DFT results

## AmOBr (americium oxybromide), 2D slab
r2SCAN meta-GGA results
largest on-site spin moment: 6.014 μ_B

## intermetallic CrRu₃(100) (Imm2), 4.0 Å thick film
r²SCAN+rVV10 results
remark: doubtful: it includes the strain energy of another functional's geometry
γ_surf: 3.55 J m-2

## Sc₁₀As₃Se₃ (P-62m), neutral Se-site vacancy (VSe), 32-atom supercell
HSE06 hybrid DFT results
N(E) within ~0.4 eV of EF: 0.608 states/eV per atom

## intermetallic Pt₈Ag(10-10) (P-31m), 8.3 Å thick film
rMS-RPBEl results
remark: doubtful: it includes the strain energy of another functional's geometry
γ_surf: 2.15 J m-2